{"compound": "zinc-blende ZnSe", "space_group": "F-43m", "system": "Se on Zn's site, net spin 0 μB at charge 0 and 1 μB at charge -1", "method": "HSE06", "remark": "one vibration describes it poorly; from an extrapolated curve; such barriers missed their lab check, and real ones can be far lower", "Marcus-theory energy barrier to electron capture, initial charge 0 [eV]": 0.06, "Marcus barrier for hole capture in charge state -1 [eV]": 0.18}
{"compound": "zinc-blende GeSi", "space_group": "F-43m", "system": "interstitial Cr, ordered model, charge +1, 5 unpaired electrons, no free-carrier scattering, 1e20 defects/cm³", "method": "PBEsol (partly with r2SCAN force constants) + T-matrix and Boltzmann transport", "remark": "the same calculation in r2SCAN missed its lab check on dopants that give free carriers; leaves out scattering by the defect's spin or reorientation; the real, disordered material conducts heat much less well", "k_L (T = 300 K, boundary scattering length 20 nm) [W/m·K]": 7.66, "k_L (T = 300 K, boundary scattering length 100 nm) [W/m·K]": 16.0, "k_L (T = 300 K, boundary scattering length 1000 nm) [W/m·K]": 29.8}
{"compound": "β-Ga2O3", "space_group": "C2/m", "system": "Zr on Ga's site next to a vacancy of Ga, on the Ga site with 4 O neighbours at a mean 1.84 Å and the Ga site with 4 O neighbours at a mean 1.84 Å, net spin 1 μB at charge -1 and 0 μB at charge -2, in a metastable form at charge -1", "method": "r2SCAN + one-dimensional multiphonon theory with HSE06 coupling", "remark": "it has rearranged away from the named sites; one charge is never the lowest (negative U); the host also self-traps holes; from an extrapolated curve; near or past the s-wave limit, so it only shows fast capture; such values missed their lab check badly, and real capture can be far faster", "direct multiphonon hole capture cross-section at 300 K, charge state -2 [cm²]": 1.2e-13}
{"compound": "shorted capacitor of polar (Pca21) Hf0.5Zr0.5O2 (001) on Ti-ended TiN(111) and under Nb-ended NbN(111)", "system": "8 cation planes thick, ordered alloy, rock-salt TiN and rock-salt NbN strained to fit the film, abrupt single-domain model, polarization counted from cubic fluorite, polarized away from the top interface", "method": "HSE06 band edges on the r2SCAN+rVV10 line-up", "remark": "this method missed its lab check; an electrode reconstructed; the film became distorted at an interface", "electron barrier Φ_e at the interface with negative bound polarization charge [eV]": 1.43, "Φ_n (P pointing toward the interface) [eV]": 0.81, "p-type SBH (polarization away from the interface) [eV]": 4.31, "hole Schottky barrier height with polarization pointing toward the interface [eV]": 4.93}
{"compound": "AlN (aluminum nitride)", "system": "zirconium incorporated on the aluminum sublattice complexed with gallium incorporated on the aluminum sublattice, charge 0, spin 1/2, about Cs symmetry, nucleus: Zr with 5 N at 2.06 to 2.72 Å, part of the defect and with the most spin", "method": "HSE06", "remark": "hardly checked against measurements for such a metal; the orbital term is left out, and may be large; the isotropic part lacks core polarization", "b(⁹¹Zr) (axial hf coupling, A∥ = a + 2b) [MHz]": 18.1}
{"compound": "hexagonal La2O3", "space_group": "P-3m1", "system": "interstitial O, net spin 0 μB at charge +2 and 1 μB at charge +1, in a metastable form at charge +1", "method": "r²SCAN", "remark": "one charge is never the lowest (negative U); this method missed its lab check", "double donor level (2+/1+) above E_v [eV]": 0.08, "double donor level (2+/1+) below E_c [eV]": 4.14}
{"compound": "amorphous InGaZnO₄ quenched at 3 K/ps", "system": "O atom (neighbours Ga at 1.81 Å (which has 4 O), Ga at 1.89 Å (4 O), In at 2.15 Å (6 O)), defect-free quenched configuration #5, spectral broadening 1 eV, measured ZnO peak used as the energy calibration standard", "method": "r2SCAN with half a core hole", "remark": "such values missed their lab check; a learned potential made the glass", "O K-edge onset energy (σ = 0.25 Mb) [eV]": 532.64, "center of gravity of the O K-edge absorption from 528 to 548 eV [eV]": 539.03, "O K-edge XANES peak energy (peak 1 of 3) [eV]": 534.7, "E_peak (O K-edge XAS, 2nd of 3 peaks) [eV]": 537.0, "E_peak (O K-edge absorption, peak 3 of 3) [eV]": 540.9}
{"compound": "a-InGaZnO (In:Ga:Zn = 1:4:1)", "system": "O atom (bonded to 2 In and 2 Ga; 2.97 Å from the defect) at an O vacancy (charge +2; the missing O was bonded to 1 In, 2 Ga and 1 Zn; nearest metals In at 2.4 Å, Ga at 2.5 Å, Zn at 2.7 Å, Ga at 2.8 Å and Zn at 3.2 Å)", "method": "HSE06 on r2SCAN geometries", "remark": "such values missed their lab check; a learned potential made the glass; includes a lasting rearrangement of the glass", "C_Q (e²qQ/h) of ¹⁷O [MHz]": 1.38}
{"compound": "[Hf(C₆H₄O₂)₂(OH)₂]²⁻ in aqueous solution", "system": "distorted octahedral, singlet, ligand bound by 4 phenolic O; ligand, in any protonation state: catecholate", "method": "ωB97M-V/SMD//B3LYP-D4 with no outer waters", "HOMO energy [eV]": -7.250, "LUMO energy level (E_LUMO, potentially a diffuse state) [eV]": 0.908, "implicit-solvent free energy of solvation [kJ mol⁻¹]": -717.8, "molecular dipole moment referenced to the center of mass [D]": 3.38}
{"compound": "Pca2₁ Hf₀.₅Zr₀.₅O₂ with 6.25% Mg on cation sites, compensated by vacancies on 3.12% of O sites", "system": "(001) film, equibiaxial strain -2%, one SQS realization (Hf₁₅Zr₁₅Mg₂O₆₂), lowest unconstrained path found for polarization switching in 32 f.u.", "method": "HSE06 on r2SCAN+rVV10 geometries", "remark": "not checked against measurements", "switching barrier E_b [meV per formula unit]": 24.5}
{"compound": "BN (boron nitride)", "space_group": "F4̄3m", "system": "silicon incorporated on the boron sublattice complexed with magnesium incorporated on the boron sublattice, charge 0, atom: Mg with 4 N at 1.80 to 1.85 Å, part of the defect", "method": "HSE06 ΔSCF on r2SCAN geometries", "remark": "such values missed their lab check, which had only other elements; the frozen core may make Mg's shifts 10 to 20% too large", "Mg 2p binding energy minus that of magnesium substituting for boron in charge state -1 [eV]": 0.84}
{"compound": "amorphous indium gallium oxide with an atomic In:Ga ratio of 1:1", "system": "O atom (bonded to 2 In and 1 Ga; 3.19 Å from the defect) at an O vacancy (charge 0; the missing O was bonded to 3 In and 1 Ga; nearest metals In at 1.7 Å, In at 2.0 Å, In at 2.4 Å, Ga at 2.4 Å and Ga at 3.4 Å)", "method": "r²SCAN", "remark": "such values missed their lab check; a learned potential made the glass", "C_Q (e²qQ/h) of ¹⁷O [MHz]": 4.10, "electric field gradient asymmetry parameter": 0.35}
{"compound": "near-interface Si dangling-bond defect backed by one Si and two O in SiO₂ on Si(111)", "system": "1.4 Å into the amorphous SiO2 from interface 1, total charge 0, reaction: Si-H + H′2 → Si-H′ + HH′", "method": "r2SCAN+rVV10", "remark": "one path at one site in one model; the same calculation in HSE06 missed its lab check", "reactant-state energy measured from the neutral passivated site and a gas-phase H₂ molecule at infinite separation [eV]": 0.04, "TS energy vs. isolated neutral passivated site + H₂(g) [eV]": 2.06, "energy of the final state with respect to the neutral passivated site alone and a free H₂ molecule [eV]": 0.04}
{"compound": "bulk LaCl3", "space_group": "P63/m", "system": "etch reaction LaCl3(s) + 3 HCOOH(g) → La(HCOO)3(g) + 3 HCl(g)", "method": "HSE06-D3(BJ)//r2SCAN+rVV10", "remark": "only r2SCAN+rVV10 has a lab check's verdict", "ΔE_overall per atom removed [eV]": 3.43}
{"compound": "interstitial H atom in amorphous InGaSnZnO of composition In:Ga:Sn:Zn = 2:1:1:2", "method": "r²SCAN", "remark": "a learned potential made the glass; not checked against measurements; in r2SCAN it would probably ionise first at some sites", "site-to-site variation (standard deviation) of the lowest single-step migration energy, H moving among metals at charge -1 [eV]": 0.29}
{"compound": "elementary step AlHI* → AlH* + I* on the Al/Cu-terminated θ-CuAl₂(101) surface", "method": "r2SCAN+rVV10//rev-vdW-DF2", "remark": "this method puts whole depositions too far uphill", "energy change of the surface reaction, each species adsorbed on its own [eV]": -0.24}
{"compound": "O vacancy with added NH near the interface of SiO2 on the polar faces of GaN", "system": "interface 1 between GaN (Ga face, (0001)) and amorphous SiO₂, 0.7 Å into the SiO₂", "method": "r²SCAN", "remark": "one site in one model; not checked against measurements", "dissociation energy into the defect plus a free NH radical (positive if bound), charge +2 conserved [eV]": 3.02, "dissociation energy into the defect plus a free NH radical (positive if bound), charge +1 conserved [eV]": 5.11, "dissociation energy into the defect plus a free NH radical (positive if bound), charge 0 conserved [eV]": 6.39, "E_b (positive = bound) vs. free NH radical, E_F = E_VBM of GaN [eV]": 4.04, "binding energy relative to an isolated NH radical (positive if bound), E_F at the middle of the GaN gap [eV]": 6.39, "energy released on binding a free NH radical, E_F at the CBM of GaN [eV]": 6.39}
{"compound": "2-atom Zn cluster on the bare, p(2×2)-reconstructed Ge(100) surface with buckled dimers", "system": "most favorable adsorption geometry found, cluster unreacted with the surface", "method": "PBEsol", "remark": "the same calculation in r2SCAN+rVV10 missed its lab check; may include a change of the surface itself", "average adatom–adatom binding energy per atom of the cluster, isolated-adatom reference (positive = attractive) [eV]": 0.18, "energy to remove one atom from the cluster as an isolated adatom [eV]": 0.35, "E_form per atom (vs. bulk metal) [eV]": 0.33, "E_bind per atom, free-atom reference (positive = stable) [eV]": 1.25}
{"compound": "Mg₃CdTe₄", "space_group": "P4̄3m", "system": "vanadium incorporated on the cadmium sublattice, chemically ordered alloy", "method": "r2SCAN+rVV10", "Bader charge on V for defect charge state q = +1 [e]": 1.26, "Bader charge on V for defect charge state q = 0 [e]": 1.13}
{"compound": "protolysis reaction GaF₃(g) + CH₃CH(CH₃)OH(g) → Ga(CH₃CH(CH₃)O)F₂(g) + HF(g)", "method": "ωB97X-D3(BJ)", "bond length r(Ga–F) (reactant 1, reacting bond) [Å]": 1.73, "Mayer bond order of the first reactant's reacting gallium–fluorine bond": 1.06, "atomic charge of Ga in the first reactant from Hirshfeld population analysis [e]": 0.83, "r(H-O) for the reacting bond of reactant 2 [Å]": 0.96, "H–O Mayer bond order in the second reactant (reacting bond)": 0.98}
{"compound": "surface obtained from hydroxylated MgO(111) (13.1 bridging OH per nm²) by 6.6 OH-to-F substitutions per nm²", "system": "reaction OH(surface) + 1/2 F2(g) → F(surface) + 1/2 O2(g) + 1/2 H2(g), in-plane supercell area: 0.92 nm2", "method": "HSE06//r2SCAN+rVV10", "remark": "not checked against measurements", "average ΔE of reaction over the coverage range from zero to the present coverage [eV]": -1.16}
{"compound": "O atom in an interstitial position near the boundary between orthorhombic Hf₀.₅Zr₀.₅O₂(100) and amorphous SiO₂", "system": "1.6 Å into the orthorhombic Hf0.5Zr0.5O2 from interface 2, bonded to 2 Hf + 1 O + 1 Zr at charge +2, bonded to 1 Hf + 2 Zr at charge -2", "method": "HSE06", "remark": "one site in one model; its depth differs with its charge; this method missed its lab check", "E_t − E_V (+2/+1, o-Hf₀.₅Zr₀.₅O₂) [eV]": 0.68, "thermodynamic (+2/+1) charge-state transition level below the CB minimum of orthorhombic-phase Hf₀.₅Zr₀.₅O₂ [eV]": 4.88, "(+2/+1) charge transition level above the VBM of amorphous SiO₂ [eV]": 1.11, "(+2/+1) charge transition level below the CBM of amorphous SiO₂ [eV]": 6.36}
{"compound": "fluorinated (1̄11) surface of monoclinic HfO₂ with 18.3 fluorine atoms per square nanometer", "system": "one impact of a neutral 25 eV Ar atom, polar angle 55° from the surface normal, flight line 1.61 Å from F 1.2 Å over the top and 1.79 Å from F 0.3 Å over the top, slab temperature 0 K, depth = distance below the highest host atom, negative if above", "method": "r2SCAN molecular dynamics", "remark": "one trajectory, not a mean", "instantaneous depth of the bombarding particle 36.9 fs into the trajectory [Å]": -1.83, "instantaneous depth of the bombarding particle 43.4 fs into the trajectory [Å]": -1.55, "instantaneous depth of the bombarding particle 53.5 fs into the trajectory [Å]": -1.28, "instantaneous depth of the bombarding particle 83.9 fs into the trajectory [Å]": -1.51, "instantaneous depth of the bombarding particle 113.8 fs into the trajectory [Å]": -2.57, "instantaneous depth of the bombarding particle 137.8 fs into the trajectory [Å]": -3.82}
{"compound": "cyclo[C(CH2CH3)CH2CH2CH2CH2] adsorbed on Al-terminated Ni2Al3(10-11)", "method": "rev-vdW-DF2", "minimum adsorbate–surface C–Al distance [Å]": 2.08, "max. C-C bond length (adsorbate) [Å]": 1.56}